First-principles data

## monoclinic RbSrSiO3(OH) in P2_1, no. 4
hybrid DFT (HSE06) results
calculated band gap E_g: 5.74 eV

## monoclinic La6Ge2NS in P2_1/c, no. 14
r2SCAN+rVV10 results
average La Bader charge: 1.20 e
average Ge Bader charge: -1.95 e
average N Bader charge: -1.83 e
average S Bader charge: -1.49 e